Compound & System & Theory & Remark & Trap energy ET − EV for the +1/-1 transition, referenced to the Si valence band [eV] & (+1/-1) charge transition level below the CBM of Si [eV] & +1/-1 trap level above the valence band edge of amorphous SiO2 [eV] & Separation between the amorphous SiO2 conduction-band edge and the +1/-1 trap level, EC − Et [eV] \\
\hline
interstitial H near the interface of SiO2 on Si(001) under 1.5% biaxial compression & 0.5 Å into the amorphous SiO2 from interface 1, bonded to 1 Si at charge +1, bonded to 1 Si at charge -1 & hybrid DFT (HSE06) & one site in one model; one charge is only metastable; a lower state of another sort isn't counted; this method missed its lab check & 1.33 & -0.39 & 4.90 & 2.57 \\